Simulation summary

Formula; Space group; Case; Method; Result
Ta7Mo; R-3m, rhombohedral; uniaxial strain ∥ [1-100]: +3.6%, transverse dimensions constant; EAM (force field); "E_strain 20.44 meV per atom; axial stress under uniaxial loading (tensile positive) 9.927 GPa"
PtNO2F6; Cmmm, orthorhombic; uniaxial strain ∥ [010]: +1.6%, transverse dimensions constant; LDA; total magnetic moment per atom 0.10 μB/atom
C2Si3; Imma, orthorhombic; at 4.5 gigapascals; HSE06; calculated energy band gap 0.00 eV
CmPd3; Pm-3m, cubic; uniaxial strain ε = +1.5% along [110]; r2SCAN; total magnetic moment per atom 0.00 μB/atom